According to LAK on r2SCAN geometries, Zn₂SnO₄ (P₄₁₂₂) with 3.12% of the Zn atoms replaced by Sb (7.7×10²⁰ cm⁻³) (periodic array of neutral dopants, site beside 4 O, at the undoped r2SCAN lattice, site symmetry 2, no spin-orbit coupling) (remark: not checked against measurements) has a v_doped/v_undoped (band velocity at the Fermi surface, supercell folding corrected) of 0.91, a fraction of spectral weight remaining in the unfolded band at the Fermi surface (FS) of 87 %, a projection of the band onto Sb atoms at the Fermi surface of 2.8 % and a fraction of the band on the replaced host atom prior to doping, at the Fermi surface of 1.1 %.